First-principles data

Crystal, Space group, Case, Functional, Remark, Result
FrYSe2, R-3m, -0.8% uniaxial strain parallel to [11-20], HSE, -, computed band gap 2.62 eV
Cd5SSe4, R3m, -, Stillinger-Weber (force field), -, bulk modulus 55 GPa
LuH2Cl, R-3m, -, rVV10, doubtful, mean electron mass 0.73 m_e
ordered Mg0.25Cd0.75Se0.25Te0.75, Pm, -, optB88-vdW, -, mean electron mass 0.08 m_e
Mg2EuAs2, P-3m1, biaxially strained by -1.5% in the (0001) plane, PBEsol+D3(BJ)+U, -, "largest spin moment on one atom 6.732 μB; energy relative to the unstrained cell 4.412 meV/atom; mean in-plane stress, positive in tension -2.045 GPa"
BaLaPt2Bi2, P-3m1, -, SevenNet-0 (machine-learned potential), -, volume 29.6 Å³/atom
VFeSb, F-43m, -, PET-OMat-S (machine-learned potential), -, energy of formation -0.20 eV/atom
ordered GeS0.5SeTe0.5, P3m1, in the Pt2SSe2Te lattice, rVV10, -, density of states within about 0.2 eV of the Fermi level 0.660 states/eV per atom
Cr3N, P-6m2, -, r2SCAN-L, -, density of states within about 0.2 eV of the Fermi level 1.162 states/eV per atom; mean Fermi velocity 1.853 10⁵ m/s; spin polarisation near the Fermi level -15.79 %; largest spin moment on one atom 0.632 μB
NiCu2Sn4, C2/m, -, HSE, -, volume 19.1 Å³/atom
Nb2B, R-3m, on the lattice of Zr2B, HSE12s, -, density of states within about 0.2 eV of the Fermi level 0.943 states/eV per atom
YSc2S3, P-3m1, -, DFT-LDA, doubtful: it includes the strain energy of another functional's geometry, energy of formation -2.19 eV/atom